At the PBEsol+U level, Cu3V2O8 [P21/c] shows a low-frequency dielectric constant of 11.
At the r2SCAN+rVV10 level, CmTeCl [P4/nmm, No. 129] (remark: may be too low, without LO-TO splitting) shows a maximum phonon wavenumber of 281 cm-1.